Simulation summary

Ti5Te4 [I4/m], Zr substitutional on Ti (7-fold site), 1 in 15 by DFT (PBEsol) → substitution energy -0.12 eV
Li3H3N2 [Pm], O substitutional on N (4-fold site), 1 in 8 by hybrid DFT (HSE06) (remark: doubtful: it includes the strain energy of another functional's geometry) → substitution energy -0.09 eV
ζ′-SnAu5, Re substitutional on Sn, 1 in 4 by PET-OMat-S (machine-learned potential) → substitution energy 2.82 eV
In5CaO8 [F-43m], Sn substitutional on In (4-fold site), 1 in 20 by DFT (LDA) (remark: doubtful: it includes the strain energy of another functional's geometry) → substitution energy 0.54 eV
Ru3HfSc2 [P-3m1], Cu substitutional on Ru (next to 1 Hf and 7 Sc), 1 in 18 by PET-OMat-S (machine-learned potential) → substitution energy 0.21 eV
Ru2NiCuAl4 [Cm], Fe substituting for Ni, 1 in 4 by DFT (r2SCAN) → substitution energy 1.08 eV
Cu2ScSi2 [I4/mmm], Ti substitutional on Sc, 1 in 5 by SG4 → substitution energy 1.11 eV
In2V4CN [P-3m1], P substitutional on C, 1 in 4 by hybrid DFT (HSE06) → substitution energy 0.38 eV
cubic Cu3N, Ge substitutional on N, 1 in 8 by r2SCAN+rVV10 (remark: doubtful) → substitution energy 1.44 eV
A15 PtNb3, Lu substitutional on Pt, 1 in 8 by r2SCAN+D3(BJ)-ATM → substitution energy 3.00 eV
HgZn2SSe2 [P3m1], Li substituting for Hg, 1 in 4 by DFT (r2SCAN) → substitution energy -1.58 eV
IrTa [Pmma], Mo substitutional on Ir (site 2 of 2), 1 in 12 by hybrid DFT (HSE06) (remark: doubtful: the cell, or its vacuum, may be too small for this result) → substitution energy 1.41 eV
WHfSi [Pnma], As substitutional on Si, 1 in 8 by DFT (PBEsol) → substitution energy 0.53 eV
1T-TaS2, Se substitutional on Ta, 1 in 9 by PET-OMat-S (machine-learned potential) (remark: doubtful: it includes the strain energy of another functional's geometry) → substitution energy 4.21 eV
Y2Cu3GaGe4 [C222], Li substituting for Cu (4-fold site), 1 in 9 by DFT (PBEsol) → substitution energy -0.48 eV
Al3Co2Si [Fd-3m], Fe substitutional on Co, 1 in 8 by DFT (r2SCAN) → substitution energy 0.50 eV
Cu3PSSe3 [Cm], Cl substituting for Se (site 1 of 2), 1 in 12 by DFT (PBEsol) → substitution energy -0.26 eV
AgAuC4N4 [P2/c], Se substitutional on N (site 2 of 2), 1 in 16 by MS0 (remark: doubtful: it includes the strain energy of another functional's geometry) → substitution energy 2.03 eV
CrTaB4 [P6/mmm], Ti substitutional on Cr, 1 in 4 by MS-B86bl (remark: doubtful: it includes the strain energy of another functional's geometry) → substitution energy -2.17 eV
Ba2SH2 [P-3m1], As substitutional on S, 1 in 6 by hybrid DFT (HSE06) → substitution energy 3.32 eV
Fe2Si [P-3m1], Ti substituting for Fe (next to 2 Fe and 6 Si), 1 in 24 by DFT (PBEsol) → substitution energy 0.35 eV
Nb10Si7 [P-31m], As substituting for Si (6-fold site), 1 in 14 by r2SCAN+SOC → substitution energy -0.07 eV
In2Pd4LaMg [R-3m], Pb substitutional on Mg, 1 in 4 by PET-MAD-S 1.6 (machine-learned potential) → substitution energy 1.64 eV
HgNiF6 [R-3], Ga substitutional on Hg, 1 in 4 by TPSS (remark: doubtful: it includes the strain energy of another functional's geometry) → substitution energy -4.27 eV